| Crystal | Case | Theory | Remark | Result |
|---|---|---|---|---|
| silanol-terminated SiO2(101) in the α-cristobalite structure, α_OH = 4.9 OH/nm² (single silanols only) | reaction O-H* + O-AlCl2* → (O)2AlCl* + HCl (later ligand exchange; following O-H* + AlCl3 → O-AlCl2* + HCl; the grafted Al is bonded to one O and one OH of the surface), in-plane supercell area 1.63 nm² | r²SCAN+rVV10 | not checked against measurements | overall reaction energy, products separated 1.48 eV; ΔE_r at the best site identified, products at infinite separation 1.37 eV; reaction energy ΔE before by-product desorption, products adsorbed 1.26 eV; ΔE_des of the gaseous product 0.22 eV |
| the reaction CH2CCHCCH2* → CH2CCHCCH* + H* on Al/Rh-terminated RhAl(110) | - | optB88-vdW//rev-vdW-DF2 | not checked against measurements | ΔE of reaction with adsorbates at infinite separation 0.36 eV |
| CH3NHCCH2(ads) → CH2CNHCH2(ads) + H(ads) on the Ni(111) surface | - | rev-vdW-DF2 | not checked against measurements | ΔE of reaction with adsorbates at infinite separation 0.03 eV |
| CH3C(C)CC(CH3)CO* fragmentation step giving CH3C(C)CCCH3* + CO* on an Ru(10-11) slab | - | rev-vdW-DF2 | not checked against measurements | ΔE of reaction with adsorbates at infinite separation -0.38 eV |
| CH2CHC(O)CHCHCHC* + O* -> CH2CHC(O)CHCCHC* + OH* on Rh (111) | - | rev-vdW-DF2 | not checked against measurements | ΔE of reaction with adsorbates at infinite separation 0.36 eV |
| CCH2CH2CHCCH2CHC(ads) → CCH2CH2CCCH2CHC(ads) + H(ads) on the Ir(211) surface | - | RPBE//rev-vdW-DF2 | not checked against measurements | ΔE of reaction with adsorbates at infinite separation -0.80 eV |
| clean W(110) | reaction MoCl5 → MoCl4* + Cl* at a full inhibitor layer of 1,2,4-triazole (bound by triazole → C2H3N3*; 2.7 per nm²), in-plane cell area 1.48 nm² | r²SCAN+rVV10 | not checked against measurements; the inhibitors move aside, over an unknown barrier | reaction energy to the adsorbed products, relative to the separated reactants -3.58 eV |
| amorphous Si3N4 slab terminated by F (4.3 per nm²) and NH (4.3 per nm²) | reaction F* + aniline → NHPh* + HF, in-plane cell area 1.16 nm² | ωB97M-V//r²SCAN+rVV10 | not checked against measurements; its edge-sharing tetrahedra may be unusually reactive; one patch of a glass that a learned potential made; the slab has a lower form | reaction energy to the adsorbed products, relative to the separated reactants 0.43 eV; energy of the separated products relative to the separated reactants 0.67 eV; gaseous product desorption energy 0.24 eV |
| elementary step Mo(NH)(OH)* + H* → Mo(NH)* + H2O* on β-Mo2N(001) with mixed Mo/N termination | - | r²SCAN+rVV10//rev-vdW-DF2 | this method puts whole depositions too far uphill; the program warned about an electronic state | ΔE of reaction with adsorbates at infinite separation 2.13 eV |
| reaction cyclo[C(CH2CH3)CH2CH2CHCH]* → EtCpH* + H* on Ni/Si-terminated NiSi(010) (axes b < a < c) | EtCpH: 1-ethylcyclopentadiene | rev-vdW-DF2 | not checked against measurements | ΔE of reaction with adsorbates at infinite separation -0.50 eV |
| H scission step SiH3OC(CH3)(CHC(CH3)(O))* → SiH2OC(CH3)(CHC(CH3)(O))* + H* on the (0001) facet of Co | - | r²SCAN+rVV10//rev-vdW-DF2 | not checked against measurements; a lower, chelated state may have been missed | ΔE of reaction with adsorbates at infinite separation -2.37 eV |
| H-terminated Ge(001)-(2×1) except at the reaction site | reaction SiH2Cl* + H* → SiH2* + HCl(g) (elimination from an adsorbed fragment; the group's Cl leaves with the other site's H) at neighbouring atoms of two dimers in one row (Ge-SiH2Cl and Ge-H), in-plane supercell area 2.56 nm² | r²SCAN+rVV10 | not checked against measurements; the path's product lies well above the lowest | overall reaction energy, products separated 2.95 eV; reaction energy ΔE before by-product desorption, products adsorbed 2.55 eV; ΔE_des of the gaseous product 0.40 eV |
| CH3C(CH3)O(ads) → CH3C(CH2)O(ads) + H(ads) on the Mo(110) surface | - | rev-vdW-DF2 | not checked against measurements | ΔE of reaction with adsorbates at infinite separation -0.67 eV |
| clean Ti(0001) | etch step HCl(g) → Cl (on 3 Ti) + H (on 3 Ti) (HCl breaking its H-Cl bond), 1.19 nm² slab cell | RPBE//r²SCAN+rVV10 | not checked against measurements; its electronic state is in doubt; r2SCAN+rVV10's magnetism here may be an artefact | reaction energy relative to the separated reactants -3.34 eV |
| reaction Hf(N(CH3)2)2(NH2)* → Hf(N(CH3)2)2* + NH2* on Hf/N-terminated HfN(100) | - | optB88-vdW//rev-vdW-DF2 | this method puts whole depositions too far uphill; the program warned about an electronic state | ΔE of reaction with adsorbates at infinite separation 0.26 eV |
| *Ti(NH3)F4 → *Ti(NH2)F4 + *H on the N/Ti-terminated TiN(100) facet | - | optB88-vdW//rev-vdW-DF2 | this method puts whole depositions too far uphill | ΔE of reaction with adsorbates at infinite separation 0.40 eV |